Simulation summary

Li11Sr2N5 (Cmmm)
functional: r²SCAN
magnetization M: 0.0 μB per atom

Cu2GaSe2I (P-4m2)
functional: r2SCAN+rVV10
magnetization M: 0.0 μB per atom

SrCaSb (Pnma)
functional: r2SCAN+rVV10
magnetization M: 0.3 μB per atom

monoclinic La4 N2 Se3 (#12)
functional: GGA-PBE
magnetization M: 0.0 μB per atom

trigonal Cl6 Cu3 Mo1 (#157)
functional: r2SCAN+rVV10
magnetization M: 0.3 μB per atom

cubic Cs1 F6 In1 Zn2 (#225)
functional: r²SCAN
magnetization M: 0.0 μB per atom

hexagonal Os1 P1 Zr1 (#189)
functional: r²SCAN
magnetization M: 0.0 μB per atom

hexagonal Co4 Ni1 Y1 (#191)
functional: r²SCAN
magnetization M: 1.1 μB per atom

rhombohedral I6 Na2 Se1 (#148)
functional: r2SCAN+rVV10
magnetization M: 0.0 μB per atom

triclinic Ag1 Co1 Na3 O4 (#1)
functional: r²SCAN
magnetization M: 0.0 μB per atom

monoclinic Co2 Mn1 Na1 O6 (#8)
functional: r2SCAN+U
magnetization M: 0.0 μB per atom

orthorhombic Ba1 Cu2 O3 (#65)
functional: r²SCAN
magnetization M: 0.0 μB per atom

tetragonal Bi2 Cl2 O4 Ti1 (#139)
functional: HSE06+D3
magnetization M: 0.0 μB per atom

monoclinic Cd1 I4 Rb2 (#11)
functional: r2SCAN+rVV10
magnetization M: 0.0 μB per atom

trigonal Br6 Cs2 Nb1 V1 (#164)
functional: r2SCAN+U
magnetization M: 0.6 μB per atom

monoclinic Bi1 Sc3 Te3 (#11)
functional: r²SCAN
magnetization M: 0.0 μB per atom

orthorhombic B2 Ba1 O6 Si1 (#19)
functional: r²SCAN
magnetization M: 0.0 μB per atom

tetragonal Fe1 O5 Ra3 (#140)
functional: r²SCAN
magnetization M: 0.0 μB per atom

tetragonal Li1 Mn1 Nb1 Te4 (#82)
functional: r²SCAN
magnetization M: 0.0 μB per atom

Cs2Rh3Te4 (Fmmm)
functional: GGA-PBE
magnetization M: 0.0 μB per atom

Ti5ON4 (I4/mmm)
functional: GGA-PBE
magnetization M: 0.0 μB per atom

Bi3O3(OH)S (C2/m)
functional: r2SCAN+rVV10
magnetization M: 0.0 μB per atom

orthorhombic S4 Sn1 Sr2 (#40)
functional: GGA-PBE
magnetization M: 0.0 μB per atom

Mn2TeO6 (P312)
functional: r2SCAN+rVV10
magnetization M: 0.0 μB per atom